First-principles data

Within r2SCAN, 2H-CuScO₂ (space group P6₃/mmc, No. 194) (300 K) is found to have a median mean free path of heat-carrying phonons of 96 nm, a median phonon group velocity (heat-carrying modes) of 4.0 km/s and a median lifetime of the phonons responsible for heat conduction of 26 ps.
Within r2SCAN, rhombohedral Ca₃MoO₆ (space group R-3, No. 148) (300 K) is found to have a frequency at which the normalised accumulated lattice thermal conductivity reaches 50% of 69 1/cm and a frequency at which the normalised accumulated lattice thermal conductivity reaches 90% of 159 1/cm.
hexagonal Pm₂O₃ was studied in r2SCAN (remark: without LO-TO splitting), where its highest optical phonon frequency at Γ equals 473 1/cm.
orthorhombic Tb₃SbO₇ (space group Cmcm, No. 63) was studied in r2SCAN, where its mean phonon frequency ⟨ω⟩ for Tb atoms equals 134 1/cm, its mean phonon frequency ⟨ω⟩ for Sb atoms equals 251 1/cm and its mean phonon frequency ⟨ω⟩ for O atoms equals 431 1/cm.
orthorhombic Hf₃O₃N₂ (space group Cmcm, No. 63) was studied in r2SCAN, where its cohesive energy with SOC equals 7.48 eV atom⁻¹.
Within r2SCAN+SOC, holes in tetragonal AgZn₂BO₄ (space group I-42m, No. 121) (remark: The undoped crystal's own electrons and holes change the coefficient by 10 μV/K or more up to 10¹⁹ per cm³ at 900 K, and the second set's often at heavier doping and lower temperature too. Those values hang on the gap, and on giving electrons and holes the same relaxation time. r2SCAN usually makes a gap too narrow. HSE06 gives these bands a gap of 2.09 eV) is found to have a thermopower S with 1e+18 carriers/cm³ at 900 K of 133 μV K⁻¹, a thermopower S with 1e+19 carriers/cm³ at 900 K of 602 μV K⁻¹, a thermopower S with 1e+20 carriers/cm³ at 900 K of 421 μV K⁻¹ and a thermopower S with 1e+21 carriers/cm³ at 900 K of 225 μV K⁻¹.
Within r2SCAN, orthorhombic BaBiO(BO₃) (space group Pnma, No. 62) is found to have a temperature derivative of thermal pressure in the a direction at room temperature of 2.5 MPa/K, a ∂P_b/∂T at constant strain at room temperature of 3.0 MPa/K and a ∂P_c/∂T at constant strain at room temperature of 2.0 MPa/K.
Within r2SCAN, monoclinic RbSmP₄O₁₂ (space group C2/c, No. 15) (300 K) is found to have an a-axis κ_ph within one 100 nm crystallite of 1.3 W/m-K, a lattice thermal conductivity along the b axis within a single 100 nm grain of 1.2 W/m-K and a c-axis lattice thermal conductivity of a single 100 nm grain of 1.0 W/m-K.
Electrons in DyTiO3Cl (space group C2/m) was studied in HSE06 (remark: The electrons are so heavy that they may hop rather than move in bands, which the calculation assumes), where its thermopower S with 1e+18 carriers/cm³ at 600 K equals -773 μV K⁻¹, its thermopower S with 1e+19 carriers/cm³ at 600 K equals -574 μV K⁻¹, its thermopower S with 1e+20 carriers/cm³ at 600 K equals -376 μV K⁻¹ and its thermopower S with 1e+21 carriers/cm³ at 600 K equals -175 μV K⁻¹.
Within HSE06+SOC, holes in rhombohedral RbTl(SO₄)₂ (space group R32, No. 155) is found to have a thermopower S with 1e+18 carriers/cm³ at 600 K of 782 μV K⁻¹, a thermopower S with 1e+19 carriers/cm³ at 600 K of 584 μV K⁻¹, a thermopower S with 1e+20 carriers/cm³ at 600 K of 386 μV K⁻¹ and a thermopower S with 1e+21 carriers/cm³ at 600 K of 196 μV K⁻¹.
monoclinic CaPb₂UO₆ (space group P2₁/c, No. 14) was studied in HSE06, where its ion-clamped dielectric constant equals 4.79, its optical index n equals 2.19, its birefringence equals 0.109, its normal-incidence reflectance below the band gap equals 0.139 and its optical polarizability equals 21.0 Å³ per formula unit.
γ-MnS (space group P63mc) (at 300 K) was studied in r2SCAN, where its third- to second-order force ratio F_3/F_2 in percent at classical thermal displacements equals 23, its four-phonon percentage of the total scattering rate of heat-carrying phonons equals 31 and its percentage of lattice thermal conductivity from wave-like tunnelling equals 0.00.
tetragonal Hf₂Pd (space group I4/mmm, No. 139) was studied in r2SCAN, where its electron-phonon resistivity at 300 K equals 17.0 uOhm cm.
C14 ZrAl₂ was studied in r2SCAN, where its ω_p equals 2.1 eV, its rms Fermi velocity √⟨v_F²⟩ equals 0.29 ×10⁶ m/s, its ω_log equals 24 meV, its λ-weighted rms phonon frequency √⟨ω²⟩ equals 26 meV, its λ⟨ω²⟩ equals 96 meV² and its energy below which phonons contribute 50% of the EPC constant λ equals 23 meV.
Electrons in the conduction band of orthorhombic InAlO₃ (space group Pnma, No. 62) was studied in r2SCAN+SOC, where its thermopower S with 1e+18 carriers/cm³ at 600 K equals -430 μV K⁻¹, its thermopower S with 1e+19 carriers/cm³ at 600 K equals -238 μV K⁻¹ and its thermopower S with 1e+20 carriers/cm³ at 600 K equals -85 μV K⁻¹.
orthorhombic YCuSnS₃ (space group Ama2, No. 40) was studied in r2SCAN, where its static dielectric constant equals 19.9.
Within r2SCAN+rVV10 and r2SCAN, cubic Ca₁₂Bi₄PN₃ (space group Im-3m, No. 229) is found to have an average longitudinal optical (LO) phonon energy of 31 meV.
rhombohedral InSiTe (space group R-3m, No. 166) (600 K) was studied in r2SCAN+rVV10, where its median mean free path of heat-carrying phonons equals 33 nm, its median phonon group velocity (heat-carrying modes) equals 1.9 km/s and its median lifetime of the phonons responsible for heat conduction equals 25 ps.
Electrons in HfZr2Ni4Sb4 (space group I-42m) was studied in HSE06+SOC, where its thermopower S with 1e+18 carriers/cm³ at 900 K equals -230 μV K⁻¹, its thermopower S with 1e+19 carriers/cm³ at 900 K equals -467 μV K⁻¹, its thermopower S with 1e+20 carriers/cm³ at 900 K equals -296 μV K⁻¹ and its thermopower S with 1e+21 carriers/cm³ at 900 K equals -124 μV K⁻¹.
Within HSE06+SOC, Cu2InAlSe3S (space group P1) is found to have a thermoelectric power of the undoped crystal at 900 K with density-of-states scattering of -853 μV K⁻¹.
Within HSE06+SOC, electrons in Lu2Zr2O7 (space group C2/m) is found to have a thermopower S with 1e+18 carriers/cm³ at room temperature of -402 μV K⁻¹, a thermopower S with 1e+19 carriers/cm³ at room temperature of -212 μV K⁻¹ and a thermopower S with 1e+20 carriers/cm³ at room temperature of -68 μV K⁻¹.
Within r2SCAN, orthorhombic CaIn₂O₄ (space group Cmcm, No. 63) is found to have an rms displacement of Ca along the a axis at 298 K of 0.070 angstrom, a u_rms(Ca) along b at 298 K of 0.077 angstrom, a root-mean-square displacement of calcium along the c axis at 298 K of 0.097 angstrom, an rms displacement of In along the a axis at 298 K of 0.065 angstrom, a u_rms(In) along b at 298 K of 0.063 angstrom and a root-mean-square displacement of indium along the c axis at 298 K of 0.066 angstrom.
Electrons in the conduction band of foordite SnNb₂O₆ was studied in HSE06+SOC, where its thermopower S with 1e+18 carriers/cm³ at room temperature equals -683 μV K⁻¹, its thermopower S with 1e+19 carriers/cm³ at room temperature equals -485 μV K⁻¹, its thermopower S with 1e+20 carriers/cm³ at room temperature equals -290 μV K⁻¹ and its thermopower S with 1e+21 carriers/cm³ at room temperature equals -112 μV K⁻¹.
tetragonal Cu₂ZnMnTe₄ (space group I-42m, No. 121) was studied in r2SCAN+rVV10 (remark: without LO-TO splitting), where its highest optical phonon frequency at Γ equals 218 1/cm.